Computed values

[r2SCAN meta-GGA] CoPTe (P213): calculated bandgap = 0.62 eV